Task: estimate the RPBE result for diffusion of the Sc vacancy along the Σ11 (113)[1-10] symmetric tilt grain boundary in L12 Al3Sc (remark: not checked against measurements).
Answer: segregation energy referenced to the identical defect in bulk Al₃Sc (negative values favor segregation) -0.50 eV

Q: What does r²SCAN on r²SCAN+rVV10 geometries give for a C atom (in C2H6N; bonded to 3 H and N; one of 2 alike) of the adsorbed product of the step SiMe3(NMe2) → SiMe3* + NMe2* on bare GaAs(110) (coverage 0.74 per nm²) (remark: the product may have lower forms)?
A: The ground-state partial charge on C from Bader analysis is 0.40 e, the Bader charge of C with the core hole (hole charge included) is -0.75 e and the ΔN_Bader of the adsorbate (core-hole state minus ground state, overestimates charge transfer) is 0.21.

Task: estimate the HSE06 result for Au on Si's site next to interstitial F in diamond cubic Si (Fd-3m) (charge 0, spin 1, about Cs symmetry, nucleus: Si with 3 Si at 2.33 to 2.34 Å and 1 Au at 2.43 Å, with the most spin, mean of 3 alike) (remark: the ground state is unsure; the isotropic part lacks core polarization).
Answer: isotropic ²⁹Si hyperfine parameter A_iso -49.0 MHz and A_dip(²⁹Si) (A∥ = A_iso + 2A_dip) -17.7 MHz

Task: estimate the optB88-vdW//r²SCAN+rVV10 result for the reaction RuO4 → RuO3* + O* at a full inhibitor layer of HCOOH (bound by HCOOH → CHO2* + ½ H2; 6.7 per nm²) on clean copper (111) surface (1.48 nm² cell) (remark: not checked against measurements; a surface atom is drawn up, over an unknown barrier; the inhibitors move aside, over an unknown barrier).
Answer: adsorbed-product state energy with respect to the isolated reactants -0.78 eV